Computed values

formula	space group	case	method	result
Pb2SbVO6	#38	-	PBEsol	E_form -1.60 eV per atom
CdIn	Pm-3m	-	PET-OMAD-S (machine-learned potential)	E_form 0.04 eV per atom
NaBiO2	R-3m	+1.5% biaxial strain in the (10-10) plane	PBE	CBM effective mass 0.34 m_0
Co4Nb4Ge7	I4/mmm	-	PBE	lattice parameter a 12.96 angstrom; c 5.142 angstrom